| crystal | symmetry | system | method | computed VBM–CBM gap [eV] |
|---|---|---|---|---|
| Zr-Nb-Al compound ZrNbAl | P63/mmc, no. 194 | - | SCAN | 0.00 |
| Ta3N5 (tantalum(V) nitride) | Cmcm, no. 63 | +0.75% biaxial strain parallel to (010) | hybrid DFT (HSE06) | 2.13 |